At the DFT-r2SCAN level, the 197Au Mössbauer spectrum of Ti2CrAu (P4/mmm) shows a Mössbauer quadrupole splitting of gold of -2.46 mm/s, an EFG V_zz (Au) of -23.2 ×10²¹ V/m² and an electric field gradient asymmetry η at the gold nucleus of 0.00.